Task: estimate the DFT (r2SCAN) result for an O atom (bonded to 1 In and 2 Ga; 3.36 Å from the defect) at interstitial H (charge -1; as a hydroxyl; nearest metals Ga at 2.4 Å, Ga at 2.5 Å, Ga at 2.8 Å, In at 2.9 Å and In at 3.2 Å) in a-In-Ga-O (cation ratio In:Ga = 1:2) (remark: such values missed their lab check; a learned potential made the glass; metals trap two of the electrons, and in HSE06 such forms are almost never as stable as charge +1; includes a lasting rearrangement of the glass).
Answer: ¹⁷O C_Q 4.83 MHz and electric-field-gradient (EFG) asymmetry η 0.20

Task: estimate the LAK on r²SCAN geometries result for an O atom (bonded to 3 Ga; 3.40 Å from the defect) at an O vacancy (charge 0; the missing O was bonded to 3 Ga; nearest metals Ga at 1.6 Å, Ga at 1.7 Å, Ga at 2.3 Å, Ga at 3.2 Å and Ga at 3.3 Å) in a-Ga-Zn-O (cation ratio Ga:Zn = 5:1) (remark: such values missed their lab check; a learned potential made the glass; includes a lasting rearrangement of the glass).
Answer: ¹⁷O C_Q 5.36 MHz

Q: What does LAK on r²SCAN geometries give for an O atom (of a hydroxyl; neighbours Ga at 1.89 Å (which has 4 O), Zn at 2.15 Å (4 O), Zn at 2.15 Å (5 O); H at 0.977 Å; 0.98 Å from the defect) at interstitial H (charge +1; as a hydroxyl; nearest metals Ga at 2.3 Å, Zn at 2.6 Å, Zn at 2.6 Å, Ga at 3.1 Å and Zn at 3.1 Å) in a-Ga-Zn-O (cation ratio Ga:Zn = 2:1) (remark: such values missed their lab check; a learned potential made the glass)?
A: The ¹⁷O C_Q is -6.44 MHz and the electric-field-gradient (EFG) asymmetry η is 0.74.

Q: What does DFT (r2SCAN) give for an O atom (bonded to 1 In and 2 Ga; 3.27 Å from the defect) at interstitial H (charge +1; as a hydroxyl; nearest metals Ga at 2.5 Å, Ga at 2.6 Å, Ga at 2.6 Å, Ga at 3.1 Å and Ga at 3.2 Å) in amorphous indium gallium zinc oxide with an atomic ratio of In:Ga:Zn = 1:4:1 (remark: such values missed their lab check; a learned potential made the glass)?
A: The ¹⁷O C_Q is 4.20 MHz and the electric-field-gradient (EFG) asymmetry η is 0.57.

Task: estimate the HSE06 on r²SCAN geometries result for an O atom (bonded to 1 Ga and 3 Zn; 3.04 Å from the defect) at interstitial H (charge -1; as H on metal; nearest metals Zn at 1.7 Å, Zn at 1.8 Å, Zn at 2.7 Å, Zn at 3.0 Å and Zn at 3.3 Å) in a-Ga-Zn-O (cation ratio Ga:Zn = 1:2) (remark: such values missed their lab check; a learned potential made the glass; usually not the lowest form at this charge; includes a lasting rearrangement of the glass; the sign means little, as η is near 1).
Answer: ¹⁷O C_Q 3.49 MHz

Task: estimate the HSE06 on r²SCAN geometries result for an O atom (bonded to 1 In, 1 Ga and 1 Zn; 2.46 Å from the defect) at an O vacancy (charge +2; the missing O was bonded to 1 In, 2 Ga and 1 Zn; nearest metals In at 2.3 Å, Ga at 2.3 Å, Ga at 2.4 Å, Zn at 2.9 Å and Ga at 3.0 Å) in amorphous indium gallium zinc oxide with an atomic ratio of In:Ga:Zn = 3:2:1 (remark: such values missed their lab check; a learned potential made the glass).
Answer: ¹⁷O C_Q 5.47 MHz

Task: estimate the HSE06 on r²SCAN geometries result for an O atom (neighbours In at 2.13 Å (which has 6 O), In at 2.17 Å (6 O), In at 2.17 Å (5 O); 2.62 Å from the defect) at an O vacancy holding two H (charge 0; as two H on metals; the missing O was bonded to 2 In and 2 Zn; nearest metals Zn at 2.1 Å, In at 2.3 Å, In at 2.5 Å, In at 3.0 Å and Zn at 3.3 Å) in a-In-Zn-O (cation ratio In:Zn = 2:1) (remark: such values missed their lab check; a learned potential made the glass; includes a lasting rearrangement of the glass).
Answer: ¹⁷O C_Q 2.78 MHz and electric-field-gradient (EFG) asymmetry η 0.57